DFT results

Crystal & Symmetry & System & Functional & Remark & Result \\
\hline
ZrSnP2I2 & Pm, no. 6 & - & rev-vdW-DF2 & doubtful & DOS near EF (about ±0.2 eV) 0.385 states/eV per atom \\
ordered GeTe0.5SSe0.5 & - & nanosheet & DFT (PBE) & doubtful & DOS near EF (about ±0.2 eV) 0.303 states/eV per atom \\
tetragonal rutile vanadium(IV) oxide & - & (110) biaxial strain, ε = +2.4% & DFT (PBEsol) & - & DOS near EF (about ±0.2 eV) 0.549 states/eV per atom; spin polarization P close to the Fermi level 95.92 %; highest spin moment of any atom 0.859 μ_B; average in-plane stress (tensile positive) 13.16 GPa \\
LaLuNi2O6 & Imm2, no. 44 & spin-unpolarized & DFT (PBE) & - & DOS near EF (about ±0.2 eV) 0.412 states/eV per atom; relative energy E_rel (FM-initialized state taken as zero) 55.56 meV per Ni atom \\
FePdNi2 & Pmm2, no. 25 & +2.25% shear, axes [010] and [100] & DFT (PBEsol) & - & DOS near EF (about ±0.2 eV) 0.792 states/eV per atom; spin polarization P close to the Fermi level -62.48 %; highest spin moment of any atom 3.041 μ_B; energy relative to the unstrained structure 2.429 meV per atom; τ_shear 2.927 GPa \\
TaOs2Al & Fm-3m, no. 225 & - & DFT-LDA & - & DOS near EF (about ±0.2 eV) 0.058 states/eV per atom \\
Fe4Ni & Fmmm, no. 69 & - & DFT (PBEsol) & - & DOS near EF (about ±0.2 eV) 1.076 states/eV per atom; spin polarization P close to the Fermi level 9.77 %; highest spin moment of any atom 2.325 μ_B \\
WMo & Cmmm & - & DFT-LDA & - & DOS near EF (about ±0.2 eV) 0.544 states/eV per atom \\
B2 NiAl & Pm-3m & +3% shear strain between [110] and [001] & r2SCAN meta-GGA & - & DOS near EF (about ±0.2 eV) 0.398 states/eV per atom; avg. Fermi velocity vF 7.531 10⁵ m/s; energy relative to the unstrained structure 4.315 meV per atom; τ_shear 3.956 GPa \\
titanium monosilicide (TiSi) & Cmmm, no. 65 & (010) biaxial strain, ε = +4.5% & r2SCAN meta-GGA & - & DOS near EF (about ±0.2 eV) 0.454 states/eV per atom \\
PbSiCSn & P3m1 & - & rev-vdW-DF2 & - & DOS near EF (about ±0.2 eV) 0.310 states/eV per atom \\
Ir2B3 & C2/m & -0.75% uniaxial strain along [001] & r2SCAN meta-GGA & - & DOS near EF (about ±0.2 eV) 0.289 states/eV per atom; energy relative to the unstrained structure 0.340 meV per atom; longitudinal stress in uniaxial tension (+) or compression (−) -1.433 GPa \\
CoAl2 & Cmmm, no. 65 & under 10 GPa & DFT (PBE) & - & DOS near EF (about ±0.2 eV) 0.387 states/eV per atom \\
Au2PbBi2 & Cmcm & on the lattice of Au2PbSb2 & DFT (PBE) & - & DOS near EF (about ±0.2 eV) 0.530 states/eV per atom \\
γ-CuTi-type ZrAg & - & - & DFT (PBEsol) & - & DOS near EF (about ±0.2 eV) 0.560 states/eV per atom; avg. Fermi velocity vF 4.784 10⁵ m/s \\
WHfSe4 & P-6m2, no. 187 & - & PBE+D3(BJ) & - & DOS near EF (about ±0.2 eV) 0.167 states/eV per atom \\